Calculations on NiAs-type PtSn [P63/mmc] with r2SCAN yield a B0 of 146 GPa.

With r²SCAN+U, we obtain for SmFeGe2O7 [P21/c] a B0 of 141 GPa.

With r2SCAN, we obtain for Ca2GeB2O7 [P-421m] a B0 of 145 GPa.

With r2SCAN, we obtain for trigonal Al3O2Y9 [P-3m1] a B0 of 72 GPa.

With r2SCAN, we obtain for orthorhombic TiVW [Imma] a B0 of 193 GPa.

With r²SCAN+U, we obtain for orthorhombic FeLa2O7Sb [Imma] a B0 of 171 GPa.

Calculations on hexagonal NiPtSr [P63/mmc] with r2SCAN yield a B0 of 84 GPa.

With r2SCAN, we obtain for α-Dy2S3 a B0 of 87 GPa.